{"compound": "NiRhCaSi2", "space_group": "I-4m2", "system": "(1 0 0) face, thickness t = 5.9 Å", "method": "DFT-PBEsol", "density of electronic states g(E) within roughly 0.2 eV on either side of the Fermi level [states/eV per atom]": 0.512}
{"compound": "LaHfAu2Ga2", "space_group": "P-6m2", "method": "DFT-HSE06", "density of electronic states g(E) within roughly 0.2 eV on either side of the Fermi level [states/eV per atom]": 0.590}
{"compound": "PtMg2", "space_group": "I4/mcm", "method": "rMS-RPBEl", "remark": "doubtful", "density of electronic states g(E) within roughly 0.2 eV on either side of the Fermi level [states/eV per atom]": 0.186}
{"compound": "NiAuIn4", "space_group": "P4/mmm", "system": "(101) surface, 14.6 Å film", "method": "DFT-r2SCAN", "density of electronic states g(E) within roughly 0.2 eV on either side of the Fermi level [states/eV per atom]": 0.428}